DFT results

substitutional Ge at the Σ5(210)[001] symmetric tilt grain boundary in fcc Cu, one Ge atom per 0.14 nm² of GB area, tension normal to the GB at 0 K, lateral lattice parameters fixed, 30-site bicrystal, minimum width 3.6 Å, GB spacing 12 Å, strain relative to the length of the clean bicrystal | DFT (r2SCAN) | distance between the Cu-Cu neighbours that the load stretches most (at 0% strain) 2.90 Å | radius of the largest empty sphere between nuclei at 0% strain 2.1 Å